Computed values

crystal	case	method	remark	result
am-Ga₂O₃	O atom (bonded to 3 Ga; 3.38 Å from the defect) at an O vacancy holding one H (charge -1; as H on metal; the missing O was bonded to 3 Ga; nearest metals Ga at 1.6 Å, Ga at 1.9 Å, Ga at 2.1 Å, Ga at 3.2 Å and Ga at 3.4 Å)	HSE06 on r2SCAN geometries	such values missed their lab check; a learned potential made the glass; metals trap two of the electrons	¹⁷O C_Q 5.92 MHz
an O vacancy with added F near the interface of monoclinic HfO2(001) on amorphous SiO2	2.0 Å into the amorphous SiO2 from interface 1	hybrid DFT (HSE06)	one site in one model; this method missed its lab check	+1/-1 transition energy with respect to the valence-band top of monoclinic HfO₂ 4.81 eV
V_Ga near the interface of pseudomorphic Al₀.₂₅Ga₀.₇₅N on GaN(0001)	d = 6.2 Å from interface 1 into GaN, (0001) Ga-face of GaN abutting Al₀.₂₅Ga₀.₇₅N, NN: 4 N	DFT (r2SCAN)	one site in one model; the defect moves or rebonds away from this site; a broken-symmetry spin state; the same calculation in HSE06 missed its lab check	effective electron correlation energy, U_eff, of the defect in charge state +2 -0.37 eV; effective electron correlation energy, U_eff, of the defect in charge state +1 0.09 eV
Al(CH3)2Cl adsorbed on Al/Cu-terminated θ-CuAl2(101)	-	optB88-vdW//rev-vdW-DF2	the same calculation in rev-vdW-DF2 missed its lab check on binding energies	harmonic Gibbs free energy of adsorption at 10 Pa and 200 °C -0.01 eV; harmonic Gibbs free energy of adsorption at 10 Pa and 300 °C 0.24 eV; harmonic Gibbs free energy of adsorption at 10 Pa and 400 °C 0.49 eV